Computed values

the reaction WO2Cl* → WO2* + Cl* on Si-terminated tetragonal WSi2(112) | rev-vdW-DF2 (remark: the saddle has no imaginary mode on a rigid slab; the surface itself rearranges) | TS W···Cl distance (bond cleavage) 2.66 angstrom | net atomic Bader charges summed over the adsorbate in the transition state -1.93 e | zero-point energy correction to the forward activation energy -0.01 eV